Calculated properties

| Crystal | Space group | Functional | Result |
|---|---|---|---|
| AgGa$_5$S$_4$Se$_4$ | P$\bar{4}$2m | DFT-r2SCAN | hole mass (harmonic mean over directions) 0.816 m_e; highest zone-centre vibration of the computed cell 360.9 cm⁻¹ |
| ScInSe$_2$ | P6$_3$/mmc | DFT-HSE06 | theoretical band gap 0.56 eV |